First-principles data

compound  space group  theory  result
Ca2PdAl7  P-4m2, #115  r2SCAN meta-GGA  imaginary part of the dielectric constant due to interband transitions at 0.5 eV 32; imaginary part of the dielectric constant due to interband transitions at 0.75 eV 37; imaginary part of the dielectric constant due to interband transitions at 1 eV 35; imaginary part of the dielectric constant due to interband transitions at 1.25 eV 25; imaginary part of the dielectric constant due to interband transitions at 1.5 eV 29; imaginary part of the dielectric constant due to interband transitions at 2 eV 28
α-CsPbI3  Pm-3m, #221  r²SCAN+rVV10  nearest-neighbour Pb–I distance 3.13 angstrom; nearest-neighbour Cs–I distance 4.43 angstrom